Computed values

With HSE06 on r2SCAN geometries, we obtain for an O atom (bonded to 3 In and 1 Zn at 1.97 to 2.29 Å) in amorphous InGaZnO₄ cooled from the melt at 3 K/ps (defect-free, quenched sample 4) (remark: such values missed their lab check; a learned potential made the glass) an electric quadrupole coupling constant C_Q of the O-17 nucleus of -1.62 MHz.